DFT results

PBEsol run on a 3-atom Co cluster on Si(100)-(2×1), with one H on each dimer atom, lowest form found, including any reaction with the surface (remark: the same calculation in r2SCAN+rVV10 missed its lab check; an atom lies within the surface; it reacts with the surface, and a lower structure may well be missing) finished: energy released per atom when isolated adatoms aggregate into the cluster (positive if exothermic) = 0.08 eV, formation energy per atom relative to the bulk metal = 0.81 eV, average binding energy per atom of the supported cluster, free-atom reference (positive = bound) = 5.01 eV
scalar-relativistic r2SCAN run on neutral Lu atom interacting with a neutral Bi atom in vacuum, lowest electronic state found, classical scattering, repulsive part of the potential, vs. center-of-mass energy (remark: not checked against measurements) finished: momentum-transfer cross section at 100 eV = 6.01 Å², momentum-transfer cross section at 300 eV = 3.89 Å², momentum-transfer cross section at 1000 eV = 2.27 Å², momentum-transfer cross section at 3000 eV = 1.32 Å²